Simulation summary

crystal	theory	R(Cr-P), central atom-ligand [angstrom]	IAO atomic charge at the Cr centre [e]	q(Cr) of the central atom from Bader analysis [e]
gaseous Cr(PF3)6	PBE0-D3(BJ)	2.191	-0.45	0.54